{"formula": "a-Si₃N₄ (4.3 NH₂/nm², 4.3 NH/nm²) vs. a-SiO₂ (4.1 OH/nm²)", "case": "initial uptake of (cyclopentadienyl)tris(dimethylamido)hafnium with no inhibitor, 10 Pa precursor partial pressure", "xc": "transition-state theory on ωB97M-V//r²SCAN+rVV10 (no better than guessing on published processes)", "remark": "r2SCAN+rVV10 missed its lab check on sticking probabilities; first steps on ideal surfaces, not a film's selectivity; one patch of a glass that a learned potential made; the slab has a lower form; this approach missed its lab check on selectivity; uptake on Si3N4 may be too low", "log10 of the Si₃N₄/SiO₂ uptake rate ratio at 150 °C": -1.9, "log10 of the Si₃N₄/SiO₂ uptake rate ratio at 250 °C": -3.1, "log10 of the Si₃N₄/SiO₂ uptake rate ratio at 350 °C": -3.9}